DFT results

## amorphous Ga-Zn oxide (Ga:Zn = 5:1), Ga atom (bonded to 4 O at 1.81 to 1.88 Å), defect-free, quenched sample 1
LAK on r2SCAN geometries results
remark: such values missed their lab check; a learned potential made the glass
quadrupole coupling C_Q of ⁷¹Ga: -10.4 MHz

## amorphous In-Ga oxide (In:Ga = 1:1), Ga atom (bonded to 4 O at 1.84 to 1.85 Å), defect-free, quenched sample 3
r²SCAN results
remark: such values missed their lab check; a learned potential made the glass
quadrupole coupling C_Q of ⁷¹Ga: -12.2 MHz
field-gradient asymmetry η: 0.47

## amorphous indium gallium oxide with an atomic In:Ga ratio of 1:5, Ga atom (bonded to 5 O; 3.01 Å from the defect) at an O vacancy holding one H (charge -1; as H on metal; the missing O was bonded to 1 In and 3 Ga; nearest metals Ga at 1.5 Å, Ga at 2.1 Å, Ga at 2.1 Å, In at 2.3 Å and In at 3.5 Å)
HSE06 on r2SCAN geometries results
remark: such values missed their lab check; a learned potential made the glass; metals trap two of the electrons, and in HSE06 such forms are almost never as stable as charge +1
quadrupole coupling C_Q of ⁷¹Ga: 12.0 MHz

## low-density non-crystalline InGaZnO4 (mass density 4.75 g/cm³), Ga atom (bonded to 4 O at 1.82 to 1.88 Å) (the lower in coupling of 2 such), defect-free quenched configuration #7
HSE06 on r2SCAN geometries results
remark: such values missed their lab check; a learned potential made the glass
quadrupole coupling C_Q of ⁷¹Ga: -11.0 MHz

## amorphous In-Ga-Zn-O (In:Ga:Zn = 1:4:1), Ga atom (bonded to 5 O; 3.36 Å from the defect) at interstitial H (charge -1; as H on metal; nearest metals Ga at 1.5 Å, Zn at 1.7 Å, Ga at 2.9 Å, Ga at 3.3 Å and Ga at 3.4 Å)
LAK on r2SCAN geometries results
remark: such values missed their lab check; a learned potential made the glass; usually not the lowest form at this charge
quadrupole coupling C_Q of ⁷¹Ga: 11.9 MHz

## amorphous In-Ga-Zn-O (In:Ga:Zn = 4:2:3), Ga atom (bonded to 4 O at 1.82 to 1.92 Å), defect-free quenched configuration #4
HSE06 on r2SCAN geometries results
remark: such values missed their lab check; a learned potential made the glass
quadrupole coupling C_Q of ⁷¹Ga: -21.3 MHz

## amorphous In-Ga-Zn-O (In:Ga:Zn = 2:1:1), Ga atom (bonded to 4 O; 3.81 Å from the defect) at an O vacancy (charge 0; the missing O was bonded to 2 Ga and 1 Zn; nearest metals Ga at 1.4 Å, Ga at 1.5 Å, Zn at 2.1 Å, Ga at 2.8 Å and Ga at 3.7 Å)
LAK on r2SCAN geometries results
remark: such values missed their lab check; a learned potential made the glass
quadrupole coupling C_Q of ⁷¹Ga: 17.9 MHz

## amorphous In-Ga-Zn-O (In:Ga:Zn = 1:3:2), Ga atom (with a share of the trapped electrons; neighbours O at 1.83, 1.97 and 2.02 Å; nearest metal In at 2.64 Å; 2.2 Å from the defect) at an O vacancy holding one H (charge -1; as H on metal; the missing O was bonded to 1 In and 3 Ga; nearest metals Ga at 1.8 Å, Ga at 2.2 Å, In at 2.2 Å, Ga at 2.4 Å and Ga at 3.0 Å)
r²SCAN results
remark: such values missed their lab check; a learned potential made the glass; metals trap two of the electrons, and in HSE06 such forms are almost never as stable as charge +1; includes a lasting rearrangement of the glass
quadrupole coupling C_Q of ⁷¹Ga: -31.5 MHz
field-gradient asymmetry η: 0.37

## amorphous In-Ga-Zn-O (In:Ga:Zn = 3:2:1), Ga atom (bonded to 6 O; 2.44 Å from the defect) at interstitial H (charge +1; as a hydroxyl; nearest metals Ga at 2.4 Å, In at 2.6 Å, Zn at 2.6 Å, Ga at 2.8 Å and In at 3.1 Å)
HSE06 on r2SCAN geometries results
remark: such values missed their lab check; a learned potential made the glass
quadrupole coupling C_Q of ⁷¹Ga: 6.8 MHz

## amorphous In-Ga-Zn oxide (In:Ga:Zn = 1:2:1), Ga atom (bonded to 4 O at 1.82 to 1.95 Å), defect-free, quenched sample 3
HSE06 on r2SCAN geometries results
remark: such values missed their lab check; a learned potential made the glass
quadrupole coupling C_Q of ⁷¹Ga: 22.5 MHz

## amorphous indium gallium oxide with an atomic In:Ga ratio of 3:1, Ga atom (with a share of the trapped electrons; neighbours O at 1.83, 1.88 and 2.03 Å; nearest metal In at 2.70 Å; 2.69 Å from the defect) at an O vacancy holding one H (charge -1; as H on metal; the missing O was bonded to 1 In and 2 Ga; nearest metals Ga at 1.8 Å, In at 2.0 Å, Ga at 2.7 Å, Ga at 3.0 Å and Ga at 3.5 Å)
r²SCAN results
remark: such values missed their lab check; a learned potential made the glass; it may ionize in a larger cell; metals trap two of the electrons, and in HSE06 such forms are almost never as stable as charge +1
quadrupole coupling C_Q of ⁷¹Ga: 22.2 MHz
field-gradient asymmetry η: 0.47

## glassy Ga2O3, Ga atom (bonded to 5 O; 3.08 Å from the defect) at interstitial H (charge -1; as H on metal; nearest metals Ga at 1.5 Å, Ga at 3.0 Å, Ga at 3.1 Å, Ga at 3.1 Å and Ga at 3.2 Å)
LAK on r2SCAN geometries results
remark: such values missed their lab check; a learned potential made the glass; usually not the lowest form at this charge
quadrupole coupling C_Q of ⁷¹Ga: -16.9 MHz

## amorphous In-Ga-Zn oxide (In:Ga:Zn = 3:1:1), Ga atom (bonded to 4 O; 3.86 Å from the defect) at interstitial H (charge -1; as H on metal; nearest metals Zn at 1.7 Å, In at 1.9 Å, In at 3.0 Å, In at 3.3 Å and Ga at 3.4 Å)
LAK on r2SCAN geometries results
remark: such values missed their lab check; a learned potential made the glass; usually not the lowest form at this charge
quadrupole coupling C_Q of ⁷¹Ga: 20.1 MHz

## amorphous gallium zinc oxide with an atomic Ga:Zn ratio of 1:2, Ga atom (bonded to 4 O; 3.41 Å from the defect) at interstitial H (charge -1; as H on metal; nearest metals Zn at 1.6 Å, Zn at 1.8 Å, Zn at 2.8 Å, Zn at 3.2 Å and Ga at 3.3 Å)
r²SCAN results
remark: such values missed their lab check; a learned potential made the glass; usually not the lowest form at this charge; includes a lasting rearrangement of the glass
quadrupole coupling C_Q of ⁷¹Ga: -9.6 MHz
field-gradient asymmetry η: 0.22

## amorphous In-Ga-Zn-O (In:Ga:Zn = 2:2:1), Ga atom (bonded to 5 O at 1.85 to 2.22 Å), defect-free quenched configuration #5
HSE06 on r2SCAN geometries results
remark: such values missed their lab check; a learned potential made the glass
quadrupole coupling C_Q of ⁷¹Ga: -12.4 MHz

## amorphous indium gallium oxide with an atomic In:Ga ratio of 1:2, Ga atom (bonded to 4 O at 1.83 to 1.89 Å) (the higher in coupling of 2 such), defect-free quenched configuration #1
r²SCAN results
remark: such values missed their lab check; a learned potential made the glass
quadrupole coupling C_Q of ⁷¹Ga: 21.2 MHz
field-gradient asymmetry η: 0.38